At the r2SCAN on r2SCAN+rVV10 geometries level, an F atom (bonded to 3 Ru of the surface) of reacted SF4 (split into F3S (on Ru) and F (on Ru)) on 0.25 ML O(hcp)/Ru(0001)-(2×2) (at a coverage of 0.99/nm²) (remark: other products may be lower) shows a Bader charge of F (ground state) of -0.64 e, a Bader charge of F (with the core hole, counting its charge) of -0.04 e and an adsorbate's gain of Bader electrons with the core hole (which overstates the charge transfer) of 0.48.
According to r2SCAN on r2SCAN+rVV10 geometries, an F atom (in F5Mo; bonded to Mo, and to 2 Hf of the surface) of the adsorbed product of the step MoF6 → MoF5* + F* on clean monoclinic HfO$_{2}$($\bar{1}$11) slab (at a coverage of 0.76/nm²) (remark: the product may have lower forms) has a Bader charge of F (ground state) of -0.74 e, a Bader charge of F (with the core hole, counting its charge) of -0.04 e and an adsorbate's gain of Bader electrons with the core hole (which overstates the charge transfer) of 0.25.
According to r2SCAN on r2SCAN+rVV10 geometries, an F atom (bonded to Si of the surface) of reacted PF5 (split into F4HOP (with OH from the slab, with no bond to the surface) and F (on Si)) on α-cristobalite SiO$_{2}$(101) surface with 4.9 single silanol groups per nm² (at a coverage of 0.61/nm²) (remark: other products may be lower) has a Bader charge of F (ground state) of -0.84 e, a Bader charge of F (with the core hole, counting its charge) of -0.01 e and an adsorbate's gain of Bader electrons with the core hole (which overstates the charge transfer) of 0.14.
According to r2SCAN on r2SCAN+rVV10 geometries, an F atom (in C5HF6O2, which has no bond to the surface; bonded to C; one of 6 alike) of reacted hexafluoroacetylacetone (enol) (split into C5HF6O2 (with no bond to the surface) and H (on N)) on β-Si$_{3}$N$_{4}$ (0001) with surface densities of 6.0 nm⁻² for NH$_{2}$ and 6.0 nm⁻² for NH (at a coverage of 0.67/nm²) (remark: other products may be lower) has a Bader charge of F (ground state) of -0.67 e, a Bader charge of F (with the core hole, counting its charge) of 0.07 e, an adsorbate's gain of Bader electrons with the core hole (which overstates the charge transfer) of 0.04 and a range of the initial-state F 1s shifts over the like atoms (highest less lowest) of 0.09 eV.
According to r2SCAN on r2SCAN+rVV10 geometries, a surface F atom (bonded to 2 Al; 1.5 Å below the adsorbate-free surface's top heavy atom) beside reacted NF3 (split into NO (with O from the slab, with no bond to the surface) and 3 × F (on Al)) on F-terminated amorphous Al$_{2}$O$_{3}$ (7.2 F nm⁻²) (at a coverage of 0.90/nm²) (remark: one small patch, and a learned potential made the glass; the surface is metastable, as it has a lower form; other products may be lower) has a Bader charge of F (ground state) of -0.88 e and a Bader charge of F (with the core hole, counting its charge) of -0.05 e.
According to r2SCAN on r2SCAN+rVV10 geometries, an F atom (bonded to Si and Ti of the surface) of reacted WF6 (split into F4W (on Si and Ti), F (on Si and Ti) and F (on Ti)) on bare (001) surface of C54-TiSi$_{2}$ (at a coverage of 0.64/nm²) (remark: the thin slab distorts; the surface is metastable, as it has a lower form; other products may be lower) has a Bader charge of F (ground state) of -0.88 e, a Bader charge of F (with the core hole, counting its charge) of -0.13 e and an adsorbate's gain of Bader electrons with the core hole (which overstates the charge transfer) of 0.28.
At the r2SCAN on r2SCAN+rVV10 geometries level, a surface F atom (bonded to Si; 0.5 Å below the adsorbate-free surface's top heavy atom) beside intact adsorbed MoO2Cl2 on Si(100)-(2×1), with one F on each dimer atom (coverage 0.85 per nm²) (remark: a bond of the surface opens) shows a Bader charge of F (ground state) of -0.86 e and a Bader charge of F (with the core hole, counting its charge) of -0.06 e.
According to r2SCAN on r2SCAN+rVV10 geometries, an F atom (in C4F5; bonded to C, and to Ti of the surface) of reacted hexafluorobutadiene (split into C4F5 (on Ti) and F (on Ti)) on TiN(100) (clean surface) (at a coverage of 0.86/nm²) (remark: other products may be lower) has a Bader charge of F (ground state) of -0.69 e, a Bader charge of F (with the core hole, counting its charge) of -0.02 e and an adsorbate's gain of Bader electrons with the core hole (which overstates the charge transfer) of 0.50.
According to r2SCAN on r2SCAN+rVV10 geometries, an F atom (bonded to W; F-W 1.87 Å) of intact adsorbed WF6 on clean NiSi(010) (Pnma setting, b the shortest axis) (at a coverage of 0.89/nm²) (remark: the thin slab distorts; the surface is metastable, as it has a lower form; partly dissociated, with a bond stretched by over 18%; at best metastable, as a reacted form is lower) has a Bader charge of F (ground state) of -0.59 e, a Bader charge of F (with the core hole, counting its charge) of 0.03 e and an adsorbate's gain of Bader electrons with the core hole (which overstates the charge transfer) of 0.85.